DFT results

tetragonal ordered Mg₀.₅Zn₀.₅F₂ (space group P-42₁m) was studied in PBEsol+U, where its harmonic mean of the directional hole effective masses equals 3.106 m0. monoclinic In₃Ga₃S₂Se₄ (space group Cm) was studied in PBE+D3(BJ), where its harmonic mean of the directional hole effective masses equals 0.202 m0. Within rev-vdW-DF2, a two-dimensional (2D) nanosheet of rhombohedral GeSb₂S₂Te₂ (space group R3m) (1L nanosheet) is found to have a harmonic mean of the directional hole effective masses of 0.722 m0. SnGeS4 (space group P2/m) was studied in LDA, where its harmonic mean of the directional hole effective masses equals 0.794 m0. monoclinic ordered W₀.₂₅Mo₀.₇₅S₂ (space group Cm) was studied in PBE, where its harmonic mean of the directional hole effective masses equals 0.655 m0. Within PBEsol, Pb2ZrTiO6 (space group I4/m) is found to have a harmonic mean of the directional hole effective masses of 0.685 m0. trigonal Al₅GaN₆ (space group P31m) was studied in PBEsol, where its harmonic mean of the directional hole effective masses equals 0.630 m0, its Hill shear modulus equals 116.8 GPa, its E_VRH equals 293.4 GPa, its C11 equals 372.8 GPa and its C12 equals 135.4 GPa. Within rev-vdW-DF2, a two-dimensional (2D) nanosheet of monoclinic ordered SnS₁.₅Se₀.₅ (space group Cm) (1L nanosheet) is found to have a harmonic mean of the directional hole effective masses of 0.466 m0. Within PBE, Al4As3P (space group P-43m) is found to have a harmonic mean of the directional hole effective masses of 0.255 m0, a Hill shear modulus of 41.52 GPa, an E_VRH of 104.2 GPa, a maximum zone-centre phonon frequency ω_max of the modelled cell of 384.8 1/cm, a mixing enthalpy with respect to F-43m AlAs and F-43m AlP of 5.929 meV/atom and a Poisson's ratio (Hill) of 0.255. monoclinic ordered GeS₀.₂Te₀.₈ (space group Cm) was studied in LDA, where its harmonic mean of the directional hole effective masses equals 0.060 m0. trigonal SrPb₂MgNb₂O₉ (space group P-3m1) was studied in r²SCAN+rVV10 (remark: doubtful), where its harmonic mean of the directional hole effective masses equals 1.623 m0. Within rev-vdW-DF2, a two-dimensional (2D) nanosheet of monoclinic ordered MoS₁.₅Te₀.₅ (space group Cm) (N = 2 layers) is found to have a harmonic mean of the directional hole effective masses of 1.809 m0. A two-dimensional (2D) nanosheet of monoclinic ordered In₀.₅Ga₀.₅Se₀.₅Te₀.₅ (space group Cm) (N = 2 layers) was studied in PBE+D3(BJ), where its harmonic mean of the directional hole effective masses equals 1.692 m0. monoclinic SiGe₂S₆ (space group C2) was studied in PBEsol, where its harmonic mean of the directional hole effective masses equals 0.953 m0 and its mixing enthalpy with respect to P3221 SiS₂ and P3221 GeS₂ equals -1.650 meV/atom. cubic CaCo₂S₄ (space group Fd-3m) was studied in LDA, where its harmonic mean of the directional hole effective masses equals 1.494 m0. monoclinic ordered SnS₀.₇₅Se₁.₂₅ (space group Pm) was studied in PBE+D3(BJ), where its harmonic mean of the directional hole effective masses equals 0.726 m0. Within PBE, cubic ordered Sc₀.₇₅Al₀.₂₅N (space group P-43m) is found to have a harmonic mean of the directional hole effective masses of 2.011 m0, a maximum zone-centre phonon frequency ω_max of the modelled cell of 615.1 1/cm and a mixing enthalpy with respect to F-43m AlN and F-43m ScN of 74.38 meV/atom. trigonal SnHf₂TiO₈ (space group P3m1) was studied in PBE, where its harmonic mean of the directional hole effective masses equals 1.621 m0. Ga3Al3As2P4 (space group Cm) was studied in AM05, where its harmonic mean of the directional hole effective masses equals 0.233 m0. Within PBE, monoclinic LuNbO₄ (space group P2/c) is found to have a harmonic mean of the directional hole effective masses of 1.691 m0. Within r2SCAN, monoclinic Na₂LiN₃C₃O₃ (space group Cm) is found to have a harmonic mean of the directional hole effective masses of 2.467 m0. orthorhombic ordered Hf₀.₂₅Zr₀.₇₅O₂ (space group Amm2) was studied in PBEsol (remark: doubtful), where its harmonic mean of the directional hole effective masses equals 1.630 m0. A two-dimensional (2D) nanosheet of monoclinic ordered Sb₂S₀.₅Se₁.₅Te (space group Cm) (N = 2 layers) was studied in rev-vdW-DF2 (remark: doubtful), where its harmonic mean of the directional hole effective masses equals 0.732 m0. monoclinic MgPb₄Se₃Te₂ (space group Cm) was studied in PBE, where its harmonic mean of the directional hole effective masses equals 0.204 m0. Ti4N4SO (space group Cm) was studied in r2SCAN, where its harmonic mean of the directional hole effective masses equals 3.263 m0. Within PBEsol, tetragonal Ca₄SiI₂Br₂ (space group P-42m) is found to have a harmonic mean of the directional hole effective masses of 0.541 m0. Within PBEsol, trigonal Te₂MoO₉ (space group P-3m1) (remark: doubtful) is found to have a harmonic mean of the directional hole effective masses of 1.269 m0. Within rev-vdW-DF2, a two-dimensional (2D) nanosheet of monoclinic ordered WS₀.₅Se₁.₅ (space group C2/m) (1L nanosheet) is found to have a harmonic mean of the directional hole effective masses of 0.457 m0. Within PBEsol, orthorhombic ordered Mg₀.₂Cd₀.₄Zn₀.₄Te (space group Imm2) is found to have a harmonic mean of the directional hole effective masses of 0.207 m0, a Hill shear modulus of 16.14 GPa, an E_VRH of 43.09 GPa, a Poisson's ratio (Hill) of 0.335 and a longitudinal sound speed in the polycrystalline material of 3.478 km/s. Within PBEsol, ZnCd3S3Se (space group Cm) is found to have a harmonic mean of the directional hole effective masses of 0.293 m0 and a mixing enthalpy with respect to Cm Zn₄S₃Se and Cm Cd₄S₃Se of 14.63 meV/atom. tetragonal ordered Ba₀.₅Ca₀.₅Hf₀.₂₅Ti₀.₇₅O₃ (space group P-4) was studied in LDA, where its harmonic mean of the directional hole effective masses equals 1.200 m0. KRb3H4 (space group Pm-3m) was studied in TPSS, where its harmonic mean of the directional hole effective masses equals 0.932 m0.